[HSE06 hybrid DFT] A15 V3Pt (Pm-3n), -0.75% uniaxial strain along [110]: wavenumber of the lowest-lying optical phonon at the Brillouin zone centre (negative if imaginary) = 117.6 1/cm
[SevenNet-l3i5+D3(BJ) (machine-learned potential)] BiSbOS2 (#129), +3% (001) biaxial strain, out-of-plane dimension fixed: wavenumber of the lowest-lying optical phonon at the Brillouin zone centre (negative if imaginary) = -128.8 1/cm